Crystal; System; Functional; Remark; Isotropic ¹¹⁵In hyperfine coupling [MHz]; Principal ¹¹⁵In hyperfine value (smallest in size) [MHz]; Principal ¹¹⁵In hyperfine value (middle in size) [MHz]; Principal ¹¹⁵In hyperfine value (largest in size) [MHz]
a-InGaZnO4 obtained at a quenching rate of 3 K ps⁻¹; "In atom (neighbours O at 2.10, 2.17, 2.20, 2.20 and 2.48 Å; nearest metal Ga at 2.93 Å; 1.89 Å from the defect) at an O vacancy (charge +1; the missing O was bonded to 2 In and 1 Ga; nearest metals Ga at 1.7 Å, In at 1.9 Å, In at 2.4 Å, Zn at 3.2 Å and Zn at 3.3 Å)"; HSE06 on r2SCAN geometries; "not checked against measurements; a learned potential made the glass; this method's Ga and In couplings were 30 to 70% too small in two measured radicals; the isotropic part lacks core polarization; this form is never the stable one in HSE06"; 1141; 1078; 1081; 1263